With rev-vdW-DF2, we obtain for a sheet of BiSb3SeTe5 [Cm] (2 layers) (remark: doubtful) an ionization energy of 4.90 eV.
With HISS, we obtain for the (10-11) surface of ilmenite-type ZnSnO3 [R-3] (4.4 Å film) an ionization energy of 8.56 eV.
With PBEsol, we obtain for LiBa<sub>2</sub>AgP<sub>2</sub>(11-20) surface [P-6m2] (8.9 Å thick film) an ionization energy of 3.12 eV.
With PBEsol, we obtain for Ge<sub>6</sub>TeSe<sub>5</sub>(010) surface [Cm] (5.9 Å thick film) an ionization energy of 4.83 eV.